Calculated properties

r²SCAN+rVV10 gives tetragonal Li₂GaAlTe₄ in No. 82 a computed Eg^dir of 2.54 eV and a computed energy gap including spin-orbit interaction of 1.79 eV.

r²SCAN+rVV10 gives rhombohedral Tl₂BiInBr₆ in No. 146 a computed Eg^dir of 2.31 eV and a computed energy gap including spin-orbit interaction of 1.23 eV.

HSE06 gives monoclinic Rb₂Pt(SeO₃)₂ in No. 12 a computed Eg^dir of 3.69 eV, a computed energy gap including spin-orbit interaction of 3.55 eV and a computed direct band gap with SOC of 3.58 eV.

HSE06 gives LiReCl6 in C2/m a computed Eg^dir of 1.01 eV.

HSE06 gives monoclinic C₁₉H₁₃ClO₂ in No. 4 a computed Eg^dir of 3.48 eV and a computed energy gap including spin-orbit interaction of 3.43 eV.

HSE06 predicts that triclinic ZnGaON in No. 1 has a computed Eg^dir of 0.48 eV, a computed energy gap including spin-orbit interaction of 0.48 eV and a computed direct band gap with SOC of 0.48 eV.

HSE06 predicts that orthorhombic CrPSe₃ in No. 62 has a computed Eg^dir of 0.69 eV.

HSE06 predicts that BaPaBr6 in C2/m has a computed Eg^dir of 3.23 eV.

HSE06 gives triclinic C₁₁H₁₂BrClN₂O₂ in No. 2 a computed Eg^dir of 3.86 eV and a computed energy gap including spin-orbit interaction of 3.85 eV.

r²SCAN+rVV10 gives C10H6N8 in P21/c a computed Eg^dir of 1.36 eV.

HSE06 gives Fr2UF7 in C2/c a computed Eg^dir of 3.49 eV.

HSE06 gives rhombohedral AcMgGeBr in No. 166 a computed Eg^dir of 1.56 eV, a computed energy gap including spin-orbit interaction of 1.31 eV and a computed direct band gap with SOC of 1.56 eV.

r²SCAN+rVV10 predicts that orthorhombic Cs₃TaTe₂S₂ in No. 42 has a computed Eg^dir of 2.26 eV and a computed energy gap including spin-orbit interaction of 2.12 eV.

HSE06 gives monoclinic C₈H₁₄O₁₀ in No. 14 a computed Eg^dir of 6.71 eV and a computed energy gap including spin-orbit interaction of 6.68 eV.

HSE06 predicts that monoclinic CsCu₂BrCl₂ in No. 11 has a computed Eg^dir of 3.42 eV and a computed energy gap including spin-orbit interaction of 3.40 eV.

HSE06 predicts that Li2VPN4 in I-4 has a computed Eg^dir of 3.24 eV and a computed energy gap including spin-orbit interaction of 2.94 eV.